aqueous cleavage of the Ti-N bond of Ti(OOH)(OH)2-NHTi(OH)3 (a cluster model of titanium nitride in peroxide) by acid hydrolysis with H3O⁺, with 3 extra water molecules treated explicitly, 1 mol L⁻¹ etchant, via hydrolysis by B3LYP-D4/C-PCM (remark: this method missed its lab check; the metal has fewer neighbors than in many solids, so may react far more easily than its film; the metal may hold too few waters; ωB97M-V's barriers on metals are below measured ones; forms with a further bridge, which can be much lower, were left out) → Gibbs free energy increase at 25 °C between the two points that define the ωB97M-V barrier 22.6 kJ/mol
reaction of HF2⁻ with the cyclic Si(OH)2O(SiH2O) cluster in water (strained SiO2 model, breaking the Si–O bond of Si(OH)2-O), 3 extra explicit H2O, [etchant] = 1 M, associative pathway by B3LYP-D4/C-PCM (remark: this method missed its lab check) → Gibbs free energy increase at 25 °C between the two points that define the ωB97M-V barrier 19.9 kJ/mol
aqueous cleavage of the Ge-O bond of GeH(GeH3)2-OH (a cluster model of germanium) by F⁻, 3 extra explicit H2O, [etchant] = 1 M, associative pathway by B3LYP-D4/C-PCM (remark: this method missed its lab check; rough, as its top isn't a saddle) → Gibbs free energy increase at 25 °C between the two points that define the ωB97M-V barrier 86.7 kJ/mol
F⁻-mediated hydrolysis of the Si–O linkage in the SiO2 model compound Si(OH)2F-OSiH3 under aqueous conditions, 3 extra explicit H2O, [etchant] = 1 M, associative pathway by B3LYP-D4/C-PCM (remark: this method missed its lab check) → Gibbs free energy increase at 25 °C between the two points that define the ωB97M-V barrier 48.5 kJ/mol
aqueous cleavage of the Sc-N bond of Sc(OH)2(H2O)-NHSc(OH)2(H2O) (a cluster model of ScN) by H2O2 (keeping its O-O bond), 3 additional explicit water molecules, 1 M etchant, pathway in which the metal first binds the incoming group by B3LYP-D4/C-PCM (remark: this method missed its lab check; the metal has fewer neighbors than in many solids, so may react far more easily than its film; the metal may hold too few waters; ωB97M-V's barriers on metals are below measured ones; forms with a further bridge, which can be much lower, were left out) → Gibbs free energy increase at 25 °C between the two points that define the ωB97M-V barrier 55.0 kJ/mol
Si–H bond oxidation in Si(OH)2F-H by aqueous H2O2, stepwise oxidation mechanism, 3 additional explicit waters, etchant concentration 1 mol/L by B3LYP-D4/C-PCM (remark: this method missed its lab check) → Gibbs free energy increase at 25 °C between the two points that define the ωB97M-V barrier 87.8 kJ/mol
the aqueous oxidation of the Si-Si bond of Si(SiH3)F2-SiH3 (a cluster model of silicon) by H2O2, 3 further explicit waters, etchant at 1 mol/L, multistep oxidation by B3LYP-D4/C-PCM (remark: this method missed its lab check) → Gibbs free energy increase at 25 °C between the two points that define the ωB97M-V barrier 59.2 kJ/mol
Si-Si scission by HF2⁻(aq) (Si model cluster: Si(SiH3)F2-SiH3), 3 extra explicit H2O, [etchant] = 1 M, associative pathway by B3LYP-D4/C-PCM (remark: this method missed its lab check) → Gibbs free energy increase at 25 °C between the two points that define the ωB97M-V barrier 79.0 kJ/mol
HF2⁻-induced splitting of the Si–N bond of the water-solvated silicon nitride cluster Si(NH2)F2-NH2, 3 extra explicit H2O, [etchant] = 1 M, associative pathway by B3LYP-D4/C-PCM (remark: this method missed its lab check; ωB97M-V's Si-N barriers are far below those from measured etch rates) → Gibbs free energy increase at 25 °C between the two points that define the ωB97M-V barrier 39.5 kJ/mol
Si–O bond rupture by aqueous OH⁻ attack on borosilicate glass modeled as the Si(OH)3–OB(OH)3⁻ cluster, 3 extra explicit H2O, [etchant] = 1 M, associative pathway by B3LYP-D4/C-PCM (remark: this method missed its lab check; continuum solvation is poor at so high a charge) → Gibbs free energy increase at 25 °C between the two points that define the ωB97M-V barrier 80.2 kJ/mol
oxidation of the Si-Si bond in the SiGe cluster model SiH2(OH)-Si(SiH3)2GeH3 by aqueous H2O2, stepwise oxidation mechanism, 3 additional explicit waters, etchant concentration 1 mol/L by B3LYP-D4/C-PCM (remark: this method missed its lab check) → Gibbs free energy increase at 25 °C between the two points that define the ωB97M-V barrier 77.3 kJ/mol
Si-O bond breaking by H2O in the water-solvated Si(OH)3-OSi(OH)3 cluster model of SiO2, +4 explicit H2O, pure H2O, associative by B3LYP-D4/C-PCM (remark: this method missed its lab check) → Gibbs free energy increase at 25 °C between the two points that define the ωB97M-V barrier 75.8 kJ/mol
fluorinated SiO2 Si-F scission by H2O with HF as the assisting species (Si(OSiH3)(OH)2-F cluster, aq.), 3 extra explicit H2O, [etchant] = 1 M, associative pathway by B3LYP-D4/C-PCM (remark: this method missed its lab check) → Gibbs free energy increase at 25 °C between the two points that define the ωB97M-V barrier 74.4 kJ/mol
germanium–hydrogen bond cleavage by HF in aqueous media for germanium modeled as a Ge(GeH3)2F–H cluster, 3 extra explicit H2O, [etchant] = 1 M, associative pathway by B3LYP-D4/C-PCM (remark: this method missed its lab check; ωB97M-V's barriers for Ge and SiGe are far above those from measured etch rates) → Gibbs free energy increase at 25 °C between the two points that define the ωB97M-V barrier 122.7 kJ/mol
Si–Ge bond oxidation by peracetic acid (PAA) in water for the Si(OSiH3)(GeH3)2-GeH3 cluster model of SiGe beneath its native oxide, 3 extra explicit waters, c(etchant) = 1 mol/L, oxidation in one step by B3LYP-D4/C-PCM (remark: this method missed its lab check; ωB97M-V's barriers for Ge and SiGe are far above those from measured etch rates) → Gibbs free energy increase at 25 °C between the two points that define the ωB97M-V barrier 88.6 kJ/mol
aqueous cleavage of the Hf-O bond of Hf(OH)3-OZr(OH)3 (a cluster model of doped or mixed HfO2) by HF with H3O⁺, explicit solvation by 3 extra waters, 1 molar etchant in preassociated form, bond from metal to entering group formed first by B3LYP-D4/C-PCM (remark: this method missed its lab check; another path, with a much lower barrier, may be taken instead; the metal has fewer neighbors than in many solids, so may react far more easily than its film; the metal may hold too few waters; ωB97M-V's barriers on metals are below measured ones; forms with a further bridge, which can be much lower, were left out) → Gibbs free energy increase at 25 °C between the two points that define the ωB97M-V barrier 62.1 kJ/mol
the aqueous cleavage of the Si-N bond of Si(NH2)F2-NH2 (a cluster model of silicon nitride) by HF, 3 further explicit waters, etchant at 1 mol/L, associative path by B3LYP-D4/C-PCM (remark: this method missed its lab check; ωB97M-V's Si-N barriers are far below those from measured etch rates) → Gibbs free energy increase at 25 °C between the two points that define the ωB97M-V barrier 52.3 kJ/mol
Si(NH2)2F-NHSiH3 + HF reaction in water (Si–N bond breaking, silicon nitride cluster model), 6 extra explicit H2O, [etchant] = 1 M, associative pathway by B3LYP-D4/C-PCM (remark: this method missed its lab check; probably overstates the barrier, as another protonated group would leave first; ωB97M-V's Si-N barriers are far below those from measured etch rates) → Gibbs free energy increase at 25 °C between the two points that define the ωB97M-V barrier 57.2 kJ/mol
Si-N bond breaking by HF2⁻(aq) in SiBN modeled as a Si(OH)3-NHBH2 cluster, 3 extra explicit H2O, [etchant] = 1 M, associative pathway by B3LYP-D4/C-PCM (remark: this method missed its lab check; ωB97M-V's Si-N barriers are far below those from measured etch rates) → Gibbs free energy increase at 25 °C between the two points that define the ωB97M-V barrier 82.7 kJ/mol
Si-Ge bond breaking by H2O in the water-solvated Si(GeH3)(OH)2-GeH3 cluster model of SiGe, +3 explicit H2O, pure H2O, associative by B3LYP-D4/C-PCM (remark: this method missed its lab check; ωB97M-V's barriers for Ge and SiGe are far above those from measured etch rates) → Gibbs free energy increase at 25 °C between the two points that define the ωB97M-V barrier 84.2 kJ/mol
aqueous cleavage of the Ga-O bond of [Ga(OH)3-OSi(OH)3]⁻ (a cluster model of a silicate of Ga) by acid hydrolysis with H3O⁺, with 3 extra water molecules treated explicitly, 1 mol L⁻¹ etchant, via hydrolysis by B3LYP-D4/C-PCM (remark: this method missed its lab check; the metal has fewer neighbors than in many solids, so may react far more easily than its film; the metal may hold too few waters; ωB97M-V's barriers on metals are below measured ones; forms with a further bridge, which can be much lower, were left out) → Gibbs free energy increase at 25 °C between the two points that define the ωB97M-V barrier 42.6 kJ/mol
aqueous Si–N cleavage of the Si(NH2)3-N(SiH3)2 cluster model of SiN_x with water as the reactant and NH3 as the promoter, 3 extra explicit H2O, [etchant] = 1 M, associative pathway by B3LYP-D4/C-PCM (remark: this method missed its lab check; ωB97M-V's Si-N barriers are far below those from measured etch rates) → Gibbs free energy increase at 25 °C between the two points that define the ωB97M-V barrier 78.8 kJ/mol
aqueous cleavage of the Ti-O bond of Ti(OH)3-OSi(OH)3 (a cluster model of a silicate of Ti) by water, hydrolytic cleavage in neat water with 3 additional explicit waters by B3LYP-D4/C-PCM (remark: this method missed its lab check; the metal has fewer neighbors than in many solids, so may react far more easily than its film; the metal may hold too few waters; ωB97M-V's barriers on metals are below measured ones; forms with a further bridge, which can be much lower, were left out) → Gibbs free energy increase at 25 °C between the two points that define the ωB97M-V barrier 32.0 kJ/mol
Mo-O bond breaking by H2O in the water-solvated MoO2(OH)-OMoO2OH cluster model of MoO3, hydrolytic cleavage in neat water with 3 additional explicit waters by B3LYP-D4/C-PCM (remark: this method missed its lab check; rough, as its top isn't a saddle; the metal has fewer neighbors than in many solids, so may react far more easily than its film; the metal may hold too few waters; ωB97M-V's barriers on metals are below measured ones; forms with a further bridge, which can be much lower, were left out) → Gibbs free energy increase at 25 °C between the two points that define the ωB97M-V barrier 0.7 kJ/mol